Relaxed structures from a DFT study of N on O's site near the interface of amorphous Al2O3 on amorphous InGaZnO4

They can include metastable forms and reference structures, such as a clean host or a free molecule. Learned potentials proposed many of the starting structures, and made any amorphous part.

A periodic cell (Al104Ga40In40NO315Zn40, charge +1), relaxed in HSE06:
540
Lattice="11 11 0 -11 11 0 0 0 25.6374" pbc="T T T"
O -3.392 9.459 0.206
O 7.634 9.547 0.229
O 0.283 9.95 0.206
Ga -2.642 3.787 0.329
Ga -2.739 14.759 0.303
O 0.344 20.947 0.256
In 2.603 14.979 0.425
In 2.612 3.997 0.499
O 5.715 7.305 0.567
O -5.256 7.181 0.666
Zn -4.027 11.202 0.727
Zn 6.954 11.286 0.705
Zn -7.429 11.554 0.727
Zn 3.542 11.59 0.673
In 3.604 7.599 1.04
In -1.552 9.103 1.035
O -1.956 16.311 1.033
Ga -5.255 16.436 1.029
In -1.539 20.073 0.974
Ga -5.288 5.311 1.118
O -1.982 5.361 1.099
In -0.008 6.172 1.149
In -7.37 7.521 1.095
O 1.427 7.752 1.078
O -5.045 14.271 1.094
In -0.001 17.161 1.086
O 3.893 5.468 1.205
O 5.884 14.277 1.242
O 1.466 18.742 1.179
O 3.858 16.402 1.277
Zn -0.042 13.974 1.509
O -1.869 2.71 1.629
O -7.615 9.819 1.606
O 3.353 9.847 1.576
O -7.867 13.258 1.633
O 3.058 13.267 1.613
O -1.952 13.684 1.591
Zn 0.035 2.92 1.651
O 0.375 12.033 1.668
O 0.444 0.993 1.758
Zn 1.471 9.701 1.797
Zn -9.489 9.671 1.889
O 0.981 4.512 2.169
O 0.915 15.516 2.16
O -5.172 11.352 2.322
O -2.201 10.621 2.433
O 5.845 11.31 2.365
O -1.314 7.572 2.51
O 8.843 10.566 2.465
Ga -5.14 13.181 2.534
O -1.304 18.546 2.474
Ga 5.841 13.13 2.612
O -4.581 16.623 2.813
O -4.595 5.59 2.895
Zn -2.509 16.822 2.884
Zn -2.528 5.835 2.958
Ga -0.626 11.352 3.033
O -6.677 7.712 3.096
O 4.331 7.735 3.052
Ga 10.387 11.305 3.086
Ga -8.112 13.057 3.433
Ga 2.852 13.065 3.412
Zn -2.114 2.88 3.538
O 0.408 9.774 3.457
In -6.706 9.894 3.498
In 4.289 9.915 3.466
Zn -2.114 13.892 3.509
O 0.427 20.742 3.508
O 1.087 6.752 3.676
O 1.088 17.736 3.735
O -3.815 13.102 3.814
O 7.206 13.071 3.837
O -6.359 13.72 3.849
Ga -0.228 8.017 3.943
O 4.612 13.683 3.896
Ga -0.244 18.985 3.937
Ga 1.386 4.909 3.963
Zn -5.967 15.729 3.959
Zn 5.014 15.697 4.015
Ga 1.354 15.89 3.95
In 7.409 10.924 4.133
In -3.595 10.955 4.133
O -8.074 11.377 4.115
O 2.901 11.38 4.084
Zn 2.91 7.151 4.237
O -1.685 15.592 4.239
O 1.671 3.037 4.349
O -1.667 4.574 4.276
In -4.956 7.352 4.303
In 6.041 7.372 4.295
O 1.64 14.03 4.347
Zn 2.903 18.129 4.284
O -4.93 9.413 4.387
O 6.035 9.42 4.425
O -0.852 1.474 4.487
O 3.242 5.215 4.544
O -0.884 12.476 4.462
O 3.222 16.192 4.572
O -3.077 6.92 5.012
Zn -9.369 10.204 5.039
Zn 1.617 10.219 5.01
O -3.087 17.946 5.011
O -8 8.859 5.126
O 2.977 8.862 5.106
O -2.238 10.088 5.492
O 8.769 10.1 5.508
Ga -5.272 13.443 5.486
Ga 5.701 13.417 5.535
O 6.185 15.214 5.55
O -4.814 15.251 5.507
Zn 0.152 2.985 5.666
O -0.356 8.139 5.735
Zn 0.142 13.974 5.668
O -0.367 19.13 5.731
O 0.888 4.941 5.87
O -4.415 11.907 5.933
O 6.567 11.885 5.941
O 0.861 15.921 5.883
In -2.741 16.046 5.939
In -2.739 5.022 5.966
O -5.927 6.857 6.13
O 5.061 6.863 6.114
In 2.813 4.061 6.362
In 2.789 15.059 6.381
In -1.216 11.554 6.477
In 9.791 11.567 6.493
In -2.329 8.252 6.576
O -6.844 13.347 6.564
O 4.134 13.341 6.597
In -2.324 19.261 6.584
Zn 0.291 6.563 6.712
O -10.157 10.761 6.728
O 0.83 10.751 6.716
Zn 0.288 17.559 6.703
In -7.123 8.308 6.941
In 3.863 8.316 6.921
O -1.252 2.629 7.036
O -1.256 13.606 7.028
Zn -8.247 11.964 7.11
Zn 2.744 11.955 7.121
O 1.51 2.564 7.177
O 1.498 13.547 7.182
O -6.831 10.41 7.293
O 4.152 10.407 7.292
Zn -5.359 5.412 7.401
O -1.588 6.327 7.37
Zn -5.355 16.416 7.374
O -1.597 17.324 7.364
O 1.739 7.712 7.606
O 1.746 18.713 7.601
In -4.622 10.838 7.664
In 6.376 10.833 7.672
O -3.553 4.459 7.797
O -3.932 8.832 7.809
O 7.072 8.833 7.816
O -3.555 15.439 7.763
Ga 0.826 9.324 7.914
Ga 0.832 20.324 7.914
O 4.003 4.508 8.002
O 3.992 15.513 8.011
O -2.552 11.43 8.14
O 8.446 11.445 8.144
In -2.906 13.564 8.499
In 8.091 13.576 8.512
Ga -6.578 13.729 8.554
Ga 4.412 13.735 8.569
O -0.862 20.063 8.623
O -0.857 9.067 8.658
O -4.911 12.898 8.656
O 6.085 12.909 8.657
In 0.252 3.025 8.807
In 0.247 14.019 8.807
Zn -2.416 5.526 9.02
O -6.798 8.342 9.031
O 4.201 8.334 9.018
Zn -2.433 16.511 8.998
O -7.665 12.181 9.109
O 3.338 12.178 9.117
Ga -7.106 10.238 9.183
Ga 3.89 10.23 9.182
O -5.087 6.125 9.294
O 5.92 6.114 9.269
O -9.016 9.777 9.35
O 1.981 9.778 9.345
O -0.025 1.094 9.534
O -1.55 3.798 9.639
Zn 2.257 7.601 9.577
In 6.294 8.141 9.637
In -4.703 8.152 9.645
O -0.033 12.098 9.557
O -1.556 14.793 9.631
Zn 2.255 18.601 9.577
O -5.296 10.393 9.788
O 5.7 10.391 9.783
O 1.663 3.891 10.027
In -1.63 10.919 9.978
In 9.368 10.938 9.978
O 1.669 14.892 10.015
Zn -9.331 11.514 10.149
Zn 1.672 11.518 10.142
Ga -1.016 18.9 10.114
O -2.666 7.064 10.233
Ga -1.004 7.912 10.162
O -2.672 18.049 10.215
Ga 4.696 5.292 10.351
O 0.493 6.927 10.407
O -6.491 14.434 10.371
O 4.509 14.446 10.384
Ga 4.694 16.304 10.381
O 0.481 17.917 10.373
Zn -4.857 12.245 10.564
Zn 6.138 12.244 10.556
O -2.906 12.495 10.586
O 8.09 12.508 10.588
O 3.218 6.422 10.758
O 3.212 17.438 10.773
Ga 2.862 3.012 11.194
Ga 2.861 14.02 11.203
O -1.252 9.377 11.322
O -1.266 20.366 11.278
In 1.19 5.322 11.619
In 1.174 16.31 11.588
In -1.811 2.85 11.734
O -8.827 12.404 11.737
O 2.183 12.408 11.725
In -1.795 13.828 11.728
O 5.883 8.477 11.944
O 3.372 9.338 11.865
O -7.632 9.369 11.891
O -5.569 5.937 12.048
O 5.444 5.92 12.018
Zn -3.463 6.271 11.976
Ga -6.789 7.524 11.999
Ga 4.218 7.507 11.98
O -5.121 8.49 11.966
Zn -3.457 17.241 11.952
O -5.753 12.218 12.248
O 5.249 12.204 12.239
O -0.066 3.701 12.268
O -0.034 14.639 12.262
O -2.902 4.512 12.406
Zn -6.012 10.332 12.425
Zn 4.98 10.32 12.411
O -2.878 15.493 12.406
O 2.834 4.249 12.52
O 2.826 15.262 12.527
O -0.876 1.094 12.793
O -0.881 12.066 12.814
Ga 0.946 1.248 13.09
Ga -1.218 8.938 13.124
Ga 0.946 12.241 13.066
Ga -1.225 19.911 13.064
O -2.716 7.754 13.225
O -2.717 18.728 13.2
Ga 2.278 9.083 13.349
Zn 4.349 4.898 13.422
O 0.529 8.259 13.45
Ga -8.729 9.114 13.367
Zn 4.339 15.902 13.449
O 0.528 19.268 13.409
O 3.27 7.321 13.523
O 3.256 18.349 13.536
O 0.552 16.593 13.606
O 0.61 5.591 13.681
Ga -5.09 13.033 13.717
Ga 5.921 13.028 13.698
Ga -4.331 8.424 13.778
Ga 6.67 8.407 13.75
O -3.241 13.157 13.796
O 7.769 13.175 13.788
O 1.545 10.727 13.926
O -9.52 10.724 13.98
O -5.132 14.842 14.042
O 5.852 14.829 14.041
Al -3.259 4.045 14.068
Al 0.048 3.979 14.051
O -4.776 10.169 14.102
O 6.234 10.153 14.075
Al -3.24 15.019 14.063
Al 0.075 14.965 14.055
O 1.006 2.526 14.358
O 1.015 13.493 14.354
O 9.463 9.922 14.546
O -1.527 9.929 14.623
Al 0.633 17.954 14.612
Al 0.641 6.965 14.68
O -1.563 3.798 14.85
In -1.709 12.063 14.8
In 9.288 12.059 14.784
O -1.553 14.753 14.844
O -3.54 5.561 15.054
O 3.113 9.196 15.119
O -3.51 16.516 15.079
O -5.271 7.59 15.243
O 5.763 7.553 15.226
O -7.944 9.2 15.16
Al -7.39 7.48 15.348
Al 3.644 7.47 15.335
O 4.119 5.659 15.36
O -5.705 12.433 15.398
O 5.317 12.425 15.381
O 4.107 16.684 15.389
O -0.824 18.208 15.549
O -0.804 7.216 15.639
Al -9.125 10.379 15.73
Al 1.962 10.419 15.667
Al -4.832 10.917 15.696
Al 6.188 10.902 15.671
O 1.935 17.75 15.736
Al -5.18 5.666 15.84
O 1.973 6.748 15.774
Al -5.174 16.62 15.807
O 3.057 3.361 15.872
O 3.075 14.406 15.897
O 0.653 15.257 16.038
Al -1.205 19.937 15.965
Al 1.386 2.488 16.113
Al 2.441 5.012 16.098
Al -2.371 6.47 16.073
Al -1.173 8.955 16.076
Al 1.424 13.513 16.096
Al 2.407 16.04 16.115
Al -2.356 17.464 16.068
O 0.658 4.235 16.159
O -3.194 11.328 16.239
O 7.828 11.279 16.227
O 2.264 11.988 16.314
O -2.819 8.23 16.377
O 8.2 8.215 16.401
O 0.469 9.645 16.368
O -8.803 11.946 16.359
Al 4.607 13.738 16.425
O -0.493 1.84 16.46
O -0.447 12.875 16.528
Al -6.427 13.723 16.453
O 0.376 20.603 16.469
Al -1.172 3.545 16.671
Al -1.135 14.594 16.66
O -5.491 9.732 16.822
O 5.545 9.716 16.794
O -5.256 15.052 16.801
O 5.75 15.079 16.793
Al -4.496 8.197 16.935
Al 6.507 8.175 16.94
O -2.075 5.109 17.203
O -2.007 16.156 17.233
O -7.103 7.634 17.311
O 3.969 7.637 17.289
O -2.878 13.828 17.269
O 8.074 13.761 17.257
O -4.353 6.372 17.374
O -4.319 17.327 17.369
Al -3.708 4.275 17.626
Al -3.702 15.336 17.605
O -8.351 10.076 17.738
O 2.722 10.141 17.676
Al -6.851 9.28 17.844
Al 4.188 9.292 17.826
Al 7.908 12.102 17.791
Al -3.107 12.17 17.786
O 2.523 5.182 17.866
O 4.334 12.893 17.938
O 2.351 16.238 17.89
O -6.758 12.872 17.954
O 1.51 2.541 18.094
Al 0.981 9.562 18.073
Al 2.655 12.036 18.142
O 1.56 13.562 18.065
Al -8.43 11.998 18.18
Al 0.898 20.515 18.191
Al 2.719 6.854 18.306
Al 2.703 17.864 18.387
O -0.696 3.484 18.52
O -0.824 9.084 18.547
O -0.606 14.576 18.519
Al 1.15 4.277 18.63
O 1.362 7.927 18.56
Al -0.103 12.771 18.581
Al -0.135 1.767 18.704
O 6.722 8.435 18.731
O -4.278 8.465 18.721
O -4.521 11.548 18.662
O 6.523 11.469 18.697
O 1.287 18.85 18.711
O 0.862 11.182 18.813
O -1.68 11.824 18.761
O 9.301 11.782 18.827
Al 1.193 15.225 18.805
O -0.806 20.066 18.82
O 0.127 5.72 18.931
O -10.147 11.185 18.87
Al -3.791 6.753 19.14
Al -1.543 5.021 19.211
Al -3.802 17.741 19.153
O -3.521 4.708 19.331
O -2.055 6.809 19.303
Al -0.315 7.423 19.264
O -3.557 15.693 19.34
Al -1.574 15.965 19.326
O -2.047 17.744 19.378
Al -5.932 12.473 19.478
Al 5.153 12.474 19.482
Al -0.367 18.437 19.528
O -6.468 9.31 19.627
O 4.507 9.331 19.597
Al -1.527 10.3 19.641
O 0.203 16.649 19.591
Al -4.63 9.942 19.775
Al 9.415 10.303 19.796
O 3.451 6.701 19.917
Al 6.374 9.898 19.872
O -7.717 11.824 19.928
O 3.335 11.879 19.884
O 3.561 17.668 19.918
O 1.918 4.207 20.339
O 2.135 15.05 20.341
O -4.988 6.352 20.393
O 5.942 6.359 20.36
O 0.472 12.911 20.41
O 0.461 1.908 20.491
O -3.019 10.159 20.493
O 6.059 13.747 20.475
O -5.119 13.781 20.495
Al -6.114 7.723 20.728
Al 4.792 7.737 20.697
O 7.97 9.983 20.651
Al -10.01 11.195 20.747
Al 0.966 11.183 20.688
Al -4.901 15.599 20.774
Al 6.223 15.575 20.803
O -1.244 4.701 20.948
O -8.974 9.691 20.865
O 2.062 9.751 20.853
Al 3.763 10.463 20.922
O -5.472 11.303 20.864
O 5.551 11.331 20.893
O 0.068 7.493 20.997
Al -7.263 10.396 20.96
O -1.412 15.558 21.049
Al 3.062 16.391 21.027
Al 2.921 5.478 21.058
O -0.567 10.371 21.07
O 10.422 10.492 21.167
O -0.113 18.551 21.318
O -4.801 8.761 21.445
O 6.028 8.823 21.421
Al 1.316 3.004 21.487
Al 1.433 13.872 21.471
Al 0.093 16.578 21.643
O 4.476 15.511 21.673
O 4.369 4.666 21.755
Al 0.023 5.79 21.782
Al 1.633 8.158 21.757
Al -4.492 12.555 21.818
Al 6.684 12.556 21.796
Al 1.705 19.124 21.775
O 1.843 17.274 21.941
O 3.548 8.15 21.986
O -7.365 8.223 22
O 1.77 6.261 22.123
Al -3.411 9.585 22.117
O -2.813 13.154 22.202
O -3.785 4.798 22.34
Al 7.509 9.326 22.324
O 8.297 13.318 22.284
Al -2.312 14.878 22.322
O -3.866 15.752 22.3
Al -2.089 4.176 22.418
O 0.984 11.49 22.507
O 2.787 13.359 22.516
O -8.293 13.455 22.519
O 0.586 14.946 22.523
O 0.423 3.956 22.636
O -9.939 11.419 22.578
O 3.846 10.84 22.77
O -7.129 10.887 22.77
Al -0.402 10.236 22.85
Al 4.226 14.27 22.908
Al -6.845 14.359 22.927
Al -0.416 21.358 22.92
O -1.941 9.058 22.97
O -4.057 11.037 23.003
O 7.037 11.024 23.014
O -1.818 20.098 23.048
O -1.205 5.93 23.092
O 5.594 13.144 23.134
O -5.42 13.336 23.136
O -0.826 16.894 23.219
O 0.773 8.874 23.257
Al 2.461 11.787 23.297
Al -8.485 11.856 23.332
Al -0.795 18.651 23.294
O 0.751 19.773 23.317
O 5.573 7.07 23.411
O -5.944 6.426 23.599
N 7.065 7.655 23.583
Al -6.82 7.886 23.632
Al 4.181 8.326 23.581
Al -4.174 16.828 23.637
Al -4.401 5.733 23.721
Al 5.378 11.128 23.725
Al -1.704 7.455 23.759
Al -5.659 10.768 23.761
Al -2.312 12.67 23.864
Al 8.723 12.738 23.911
O -1.746 14.518 24.047
O -1.653 3.549 24.232
O -3.396 7.139 24.193
O -1.024 11.501 24.155
O 10.043 11.587 24.238
Al 0.035 15.152 24.169
Al 0.135 3.947 24.336
O -5.617 9.081 24.263
O 5.254 9.454 24.417
O 2.878 8.085 24.709
O -6.885 14.51 24.686
O 4.16 14.518 24.651
O 2.875 19.059 24.771
Al 1.066 8.425 24.988
O -8.805 11.565 24.992
O 2.127 11.598 24.965
Al -5.32 13.537 25.019
O -4.276 4.589 25.115
O -3.51 12.969 25.14
Al 5.763 13.709 25.111
O -4.195 15.867 25.104
Al 1.138 19.433 25.114
O 1.034 5.164 25.207
O -0.705 7.68 25.21
Al -4.404 8.195 25.201
Al 6.5 8.451 25.175
O -5.799 11.761 25.236
O 7.531 12.983 25.212
O 0.454 13.671 25.217
O 1.088 16.167 25.174
O -0.597 18.682 25.176
O 5.208 11.94 25.324
O 0.638 2.607 25.36
Al 0.412 11.827 25.45
Al 0.497 0.785 25.539
